Simulation summary

At the DD-r²SCAN level, Cr on In's site in bixbyite In2O3 (Ia-3) (on the In site with 6 O neighbours at a mean 2.19 Å, net spin 1 μB at charge +2 and 2 μB at charge +1) (remark: such barriers missed their lab check, and real ones can be far lower) shows a height of the crossing point above the initial-state minimum in the configuration coordinate diagram, electron capture at q = +2 of 0.38 eV.